Computed values

Task: estimate the DFT (r2SCAN) result for trigonal Mg3 Pt2 in P-3m1.
Answer: elastic constant C33 175.2 GPa, elastic constant C44 40.08 GPa, Poisson's ratio (Hill average) 0.310, longitudinal speed of sound in a polycrystal 4.224 km/s, transverse speed of sound in a polycrystal 2.215 km/s and elastic Debye temperature 279.7 K

Task: estimate the DFT (PBEsol) result for tetragonal Ag1 Ru3 Ti8 in P4/mmm.
Answer: elastic constant C33 213.8 GPa, elastic constant C44 85.33 GPa, Poisson's ratio (Hill average) 0.285, longitudinal speed of sound in a polycrystal 6.080 km/s, transverse speed of sound in a polycrystal 3.334 km/s and elastic Debye temperature 445.9 K

Q: What does hybrid DFT (HSE06) give for tetragonal Al4 Co2 Rh1 Ru1 in I4/mmm?
A: The elastic constant C33 is 402.1 GPa, the elastic constant C44 is 142.2 GPa, the Poisson's ratio (Hill average) is 0.225, the longitudinal speed of sound in a polycrystal is 7.386 km/s, the transverse speed of sound in a polycrystal is 4.402 km/s and the elastic Debye temperature is 631.0 K.

Task: estimate the DFT (r2SCAN) result for rhombohedral F6 Ga1 Tl1 in R-3.
Answer: elastic constant C33 84.05 GPa, elastic constant C44 45.17 GPa, Poisson's ratio (Hill average) 0.211, longitudinal speed of sound in a polycrystal 3.331 km/s, transverse speed of sound in a polycrystal 2.017 km/s and elastic Debye temperature 280.3 K

Q: What does DFT (PBEsol) give for tetragonal Ga1 Mg3 Pt4 in P4/mmm?
A: The elastic constant C33 is 180.9 GPa, the elastic constant C44 is 81.68 GPa, the Poisson's ratio (Hill average) is 0.324, the longitudinal speed of sound in a polycrystal is 4.220 km/s, the transverse speed of sound in a polycrystal is 2.155 km/s and the elastic Debye temperature is 290.2 K.

Q: What does hybrid DFT (HSE06) give for hexagonal K1 P1 Zn1 in P-6m2?
A: The elastic constant C33 is 53.53 GPa, the elastic constant C44 is 14.18 GPa, the Poisson's ratio (Hill average) is 0.222, the longitudinal speed of sound in a polycrystal is 4.969 km/s, the transverse speed of sound in a polycrystal is 2.972 km/s and the elastic Debye temperature is 335.7 K.

Q: What does DFT (r2SCAN) give for trigonal Hf3 N6 V1 Zr2 in P3m1?
A: The elastic constant C33 is 567.3 GPa, the elastic constant C44 is 101.4 GPa, the Poisson's ratio (Hill average) is 0.270, the longitudinal speed of sound in a polycrystal is 6.670 km/s, the transverse speed of sound in a polycrystal is 3.744 km/s and the elastic Debye temperature is 553.0 K.

Q: What does DFT (LDA) give for tetragonal H5 K2 Sc1 in P4/mmm?
A: The elastic constant C33 is 71.26 GPa, the elastic constant C44 is 8.37 GPa, the Poisson's ratio (Hill average) is 0.250, the longitudinal speed of sound in a polycrystal is 4.595 km/s, the transverse speed of sound in a polycrystal is 2.652 km/s and the elastic Debye temperature is 335.8 K.

Q: What does r2SCAN+D3(BJ) give for tetragonal O1 S2 Sc2 in P4/nmm?
A: The elastic constant C33 is 161.4 GPa, the elastic constant C44 is 10.86 GPa and the Poisson's ratio (Hill average) is 0.343.

Q: What does DFT (r2SCAN) give for tetragonal In3 Ta2 in P4/m?
A: The elastic constant C33 is 173.2 GPa, the elastic constant C44 is 61.54 GPa, the Poisson's ratio (Hill average) is 0.333, the longitudinal speed of sound in a polycrystal is 3.999 km/s, the transverse speed of sound in a polycrystal is 2.002 km/s and the elastic Debye temperature is 246.7 K.

Task: estimate the DFT (r2SCAN) result for trigonal C1 In1 Nb1 Ti1 in P-3m1.
Answer: elastic constant C33 277.1 GPa, elastic constant C44 103.4 GPa, Poisson's ratio (Hill average) 0.217, longitudinal speed of sound in a polycrystal 6.415 km/s, transverse speed of sound in a polycrystal 3.855 km/s and elastic Debye temperature 510.2 K

Q: What does DFT (r2SCAN) give for tetragonal Bi1 Nb2 Sb1 Ti2 in I4mm?
A: The elastic constant C33 is 214.8 GPa, the elastic constant C44 is 16.35 GPa and the Poisson's ratio (Hill average) is 0.361.

Q: What does DFT (r2SCAN) give for tetragonal Ba2 Cd1 O3 in I4/mmm (fixed Sr₂CdO₃ cell)?
A: The elastic constant C33 is 281.9 GPa, the elastic constant C44 is 9.85 GPa and the Poisson's ratio (Hill average) is 0.401.

Q: What does DFT (r2SCAN) give for tetragonal Ga5 Mg1 Ni1 in P4/mmm?
A: The elastic constant C33 is 111.3 GPa, the elastic constant C44 is 3.46 GPa and the Poisson's ratio (Hill average) is 0.421.

Task: estimate the hybrid DFT (HSE06) result for rhombohedral Ba4 Bi1 O6 in R-3c.
Answer: elastic constant C33 170.1 GPa, elastic constant C44 31.91 GPa, Poisson's ratio (Hill average) 0.310, longitudinal speed of sound in a polycrystal 4.194 km/s, transverse speed of sound in a polycrystal 2.202 km/s and elastic Debye temperature 274.7 K

Task: estimate the DFT (r2SCAN) result for tetragonal Mo5 Nb1 Ta2 in I4/mmm.
Answer: elastic constant C33 433.4 GPa, elastic constant C44 84.74 GPa, Poisson's ratio (Hill average) 0.318, longitudinal speed of sound in a polycrystal 5.677 km/s, transverse speed of sound in a polycrystal 2.936 km/s and elastic Debye temperature 385.2 K

Task: estimate the DFT (PBEsol) result for trigonal C3 Cr4 N3 V2 in P3m1.
Answer: elastic constant C33 884.5 GPa, elastic constant C44 266.0 GPa, Poisson's ratio (Hill average) 0.218, longitudinal speed of sound in a polycrystal 10.31 km/s, transverse speed of sound in a polycrystal 6.188 km/s and elastic Debye temperature 1013 K

Q: What does DFT (PBEsol) give for tetragonal Al7 Ni3 Pt2 Rh2 in P4/mmm?
A: The elastic constant C33 is 221.5 GPa, the elastic constant C44 is 111.2 GPa, the Poisson's ratio (Hill average) is 0.345, the longitudinal speed of sound in a polycrystal is 5.638 km/s, the transverse speed of sound in a polycrystal is 2.740 km/s and the elastic Debye temperature is 391.0 K.

Task: estimate the hybrid DFT (HSE06) result for rhombohedral Cu1 Ru1 Sr1 Zn1 in R3m.
Answer: elastic constant C33 97.53 GPa, elastic constant C44 11.63 GPa and Poisson's ratio (Hill average) 0.323

Q: What does DFT (PBEsol) give for tetragonal Pt1 Rh2 V3 in P4/mmm?
A: The elastic constant C33 is 426.8 GPa, the elastic constant C44 is 147.5 GPa, the Poisson's ratio (Hill average) is 0.296, the longitudinal speed of sound in a polycrystal is 6.108 km/s, the transverse speed of sound in a polycrystal is 3.287 km/s and the elastic Debye temperature is 460.1 K.

Task: estimate the rVV10 result for rhombohedral F30 O6 Se7 in R-3.
Answer: elastic constant C33 42.72 GPa, elastic constant C44 4.74 GPa and Poisson's ratio (Hill average) 0.267

Q: What does hybrid DFT (HSE06) give for tetragonal F4 K2 O2 Te1 in I4/m?
A: The elastic constant C33 is 35.33 GPa, the elastic constant C44 is 8.29 GPa, the Poisson's ratio (Hill average) is 0.295, the longitudinal speed of sound in a polycrystal is 2.895 km/s, the transverse speed of sound in a polycrystal is 1.562 km/s and the elastic Debye temperature is 198.6 K.

Task: estimate the DFT (PBEsol) result for tetragonal Ca1 N1 Ni1 in P4₂/mmc.
Answer: elastic constant C33 145.1 GPa, elastic constant C44 45.40 GPa, Poisson's ratio (Hill average) 0.283, longitudinal speed of sound in a polycrystal 6.725 km/s, transverse speed of sound in a polycrystal 3.698 km/s and elastic Debye temperature 505.4 K

Q: What does DFT (r2SCAN) give for hexagonal B1 Ni2 in P6₃/mmc?
A: The elastic constant C33 is 386.1 GPa, the elastic constant C44 is 77.91 GPa, the Poisson's ratio (Hill average) is 0.385, the longitudinal speed of sound in a polycrystal is 6.037 km/s, the transverse speed of sound in a polycrystal is 2.607 km/s and the elastic Debye temperature is 420.3 K.